Computed values

We ran DFT-PBEsol on TaCoRu in Imma and found that its average bond length from Ru to its 6 closest atoms is 2.456 angstrom.
We ran HSE06+D3 on Pb₂TiRuO₆ in Pm and found that its average bond length from Ru to its 6 closest atoms is 1.996 angstrom and its average bond length from Ti to its 6 closest atoms is 1.995 angstrom.
We ran DFT (r2SCAN) on La2Ir2RuNi in C2/m and found that its average bond length from Ru to its 6 closest atoms is 2.697 angstrom and its average bond length from Ir to its 6 closest atoms is 2.700 angstrom.